Simulation summary

CaPb2O5 (C2/c) | PET-OMat-S+D3(BJ) (machine-learned potential) | mean atomic volume 15.6 Å^3/atom